DFT results

| Crystal | Space group | Functional | Result |
|---|---|---|---|
| CrCuTe4 | P2/m, monoclinic | r²SCAN+rVV10 | ωp 1.63 eV; square root of the mean-square Fermi velocity 3.02 ×10⁵ m/s; product of resistivity and mean free path 72.9 ×10⁻¹⁶ Ω m²; minimum plasma frequency 0.91 eV; largest principal plasma frequency 2.01 eV; best-axis ρλ 54.4 ×10⁻¹⁶ Ω m² |
| TlMg2Li | Fm-3m, cubic | r2SCAN | ωp 4.14 eV; square root of the mean-square Fermi velocity 7.66 ×10⁵ m/s; product of resistivity and mean free path 23.9 ×10⁻¹⁶ Ω m² |
| BiNbZr | I4/mmm, tetragonal | r2SCAN | ωp 3.06 eV; square root of the mean-square Fermi velocity 3.95 ×10⁵ m/s; product of resistivity and mean free path 21.8 ×10⁻¹⁶ Ω m²; minimum plasma frequency 2.37 eV; largest principal plasma frequency 3.36 eV; best-axis ρλ 18.3 ×10⁻¹⁶ Ω m² |
| Pt4Mg4Si3 | C2/c, monoclinic | r2SCAN | ωp 2.85 eV; square root of the mean-square Fermi velocity 5.13 ×10⁵ m/s; product of resistivity and mean free path 33.7 ×10⁻¹⁶ Ω m²; minimum plasma frequency 2.29 eV; largest principal plasma frequency 3.68 eV; best-axis ρλ 21.4 ×10⁻¹⁶ Ω m² |
| InYSr | I4/mmm, tetragonal | r2SCAN | ωp 1.12 eV; square root of the mean-square Fermi velocity 2.66 ×10⁵ m/s; product of resistivity and mean free path 121 ×10⁻¹⁶ Ω m²; minimum plasma frequency 0.59 eV; largest principal plasma frequency 1.31 eV; best-axis ρλ 94.5 ×10⁻¹⁶ Ω m² |
| GaPt3Sr3 | C2/m, monoclinic | r2SCAN | ωp 2.62 eV; square root of the mean-square Fermi velocity 4.18 ×10⁵ m/s; product of resistivity and mean free path 33.0 ×10⁻¹⁶ Ω m²; minimum plasma frequency 2.14 eV; largest principal plasma frequency 2.89 eV; best-axis ρλ 26.9 ×10⁻¹⁶ Ω m² |
| In3Pd4Hf | I4/mmm, tetragonal | r2SCAN | ωp 4.87 eV; square root of the mean-square Fermi velocity 8.24 ×10⁵ m/s; product of resistivity and mean free path 17.5 ×10⁻¹⁶ Ω m²; minimum plasma frequency 2.54 eV; largest principal plasma frequency 5.69 eV; best-axis ρλ 13.1 ×10⁻¹⁶ Ω m² |
| Sr2MnRhO6 | I4/m | r²SCAN+U | ωp 2.65 eV; square root of the mean-square Fermi velocity 2.87 ×10⁵ m/s; product of resistivity and mean free path 21.9 ×10⁻¹⁶ Ω m²; minimum plasma frequency 2.21 eV; largest principal plasma frequency 3.36 eV; best-axis ρλ 16.0 ×10⁻¹⁶ Ω m² |
| RhNiFeV | Pmmm, orthorhombic | r2SCAN | ωp 4.07 eV; square root of the mean-square Fermi velocity 4.24 ×10⁵ m/s; product of resistivity and mean free path 13.7 ×10⁻¹⁶ Ω m²; minimum plasma frequency 4.02 eV; largest principal plasma frequency 4.15 eV; best-axis ρλ 13.2 ×10⁻¹⁶ Ω m² |
| Y2NiGa | P21/m | r2SCAN | ωp 2.69 eV; square root of the mean-square Fermi velocity 2.99 ×10⁵ m/s; product of resistivity and mean free path 21.9 ×10⁻¹⁶ Ω m²; minimum plasma frequency 2.13 eV; largest principal plasma frequency 3.13 eV; best-axis ρλ 17.0 ×10⁻¹⁶ Ω m² |
| IrNbHf2 | P4/mmm, tetragonal | r2SCAN | ωp 4.77 eV; square root of the mean-square Fermi velocity 4.18 ×10⁵ m/s; product of resistivity and mean free path 10.1 ×10⁻¹⁶ Ω m²; minimum plasma frequency 3.30 eV; largest principal plasma frequency 5.36 eV; best-axis ρλ 8.10 ×10⁻¹⁶ Ω m² |
| TiSc3 | Pmm2, orthorhombic | r2SCAN | ωp 1.09 eV; square root of the mean-square Fermi velocity 1.03 ×10⁵ m/s; product of resistivity and mean free path 46.3 ×10⁻¹⁶ Ω m²; minimum plasma frequency 0.80 eV; largest principal plasma frequency 1.46 eV; best-axis ρλ 27.2 ×10⁻¹⁶ Ω m² |
| BiGa5Sr5 | P-6m2, hexagonal | r2SCAN | ωp 1.16 eV; square root of the mean-square Fermi velocity 3.34 ×10⁵ m/s; product of resistivity and mean free path 129 ×10⁻¹⁶ Ω m²; minimum plasma frequency 0.99 eV; largest principal plasma frequency 1.23 eV; best-axis ρλ 117 ×10⁻¹⁶ Ω m² |
| NpNiAsN | P4/nmm | r2SCAN | ωp 2.60 eV; square root of the mean-square Fermi velocity 2.50 ×10⁵ m/s; product of resistivity and mean free path 20.5 ×10⁻¹⁶ Ω m²; minimum plasma frequency 0.56 eV; largest principal plasma frequency 3.16 eV; best-axis ρλ 14.0 ×10⁻¹⁶ Ω m² |
| WRh6Sn | P4/mmm | r2SCAN | ωp 4.38 eV; square root of the mean-square Fermi velocity 4.38 ×10⁵ m/s; product of resistivity and mean free path 12.2 ×10⁻¹⁶ Ω m²; minimum plasma frequency 3.87 eV; largest principal plasma frequency 4.61 eV; best-axis ρλ 11.0 ×10⁻¹⁶ Ω m² |
| Cu2Pd8Si | C2/m, monoclinic | r2SCAN | ωp 3.66 eV; square root of the mean-square Fermi velocity 3.82 ×10⁵ m/s; product of resistivity and mean free path 16.7 ×10⁻¹⁶ Ω m²; minimum plasma frequency 2.74 eV; largest principal plasma frequency 4.07 eV; best-axis ρλ 14.4 ×10⁻¹⁶ Ω m² |
| YbB12 (ytterbium dodecaboride) | Fm-3m, cubic | r2SCAN | ωp 1.46 eV; square root of the mean-square Fermi velocity 1.51 ×10⁵ m/s; product of resistivity and mean free path 50.0 ×10⁻¹⁶ Ω m² |
| Pt2YLiGe2 | P-3m1, trigonal | r2SCAN | ωp 5.84 eV; square root of the mean-square Fermi velocity 6.84 ×10⁵ m/s; product of resistivity and mean free path 10.9 ×10⁻¹⁶ Ω m²; minimum plasma frequency 4.27 eV; largest principal plasma frequency 6.48 eV; best-axis ρλ 9.54 ×10⁻¹⁶ Ω m² |
| Pt6TiSc5 | Immm, orthorhombic | r2SCAN | ωp 5.21 eV; square root of the mean-square Fermi velocity 5.14 ×10⁵ m/s; product of resistivity and mean free path 9.98 ×10⁻¹⁶ Ω m²; minimum plasma frequency 4.44 eV; largest principal plasma frequency 5.72 eV; best-axis ρλ 8.47 ×10⁻¹⁶ Ω m² |
| Co4Sr3Ge4 | I-43m, cubic | r2SCAN | ωp 1.19 eV; square root of the mean-square Fermi velocity 2.12 ×10⁵ m/s; product of resistivity and mean free path 81.4 ×10⁻¹⁶ Ω m² |
| GaNi3Sc4 | R-3m, rhombohedral | r2SCAN | ωp 4.34 eV; square root of the mean-square Fermi velocity 4.79 ×10⁵ m/s; product of resistivity and mean free path 12.9 ×10⁻¹⁶ Ω m²; minimum plasma frequency 4.00 eV; largest principal plasma frequency 4.50 eV; best-axis ρλ 12.1 ×10⁻¹⁶ Ω m² |
| Ca2Zn3Sn6 | Cmcm | r2SCAN | ωp 3.25 eV; square root of the mean-square Fermi velocity 6.50 ×10⁵ m/s; product of resistivity and mean free path 33.0 ×10⁻¹⁶ Ω m²; minimum plasma frequency 2.46 eV; largest principal plasma frequency 3.63 eV; best-axis ρλ 27.3 ×10⁻¹⁶ Ω m² |
| KRu4O8 | I4/m | r2SCAN | ωp 1.28 eV; square root of the mean-square Fermi velocity 1.45 ×10⁵ m/s; product of resistivity and mean free path 50.8 ×10⁻¹⁶ Ω m²; minimum plasma frequency 0.38 eV; largest principal plasma frequency 2.16 eV; best-axis ρλ 18.1 ×10⁻¹⁶ Ω m² |
| CdNaRb2F6 | Fm-3m, cubic | r2SCAN | ωp 0.72 eV; square root of the mean-square Fermi velocity 0.67 ×10⁵ m/s; product of resistivity and mean free path 77.5 ×10⁻¹⁶ Ω m²; transport spin polarisation -100 % |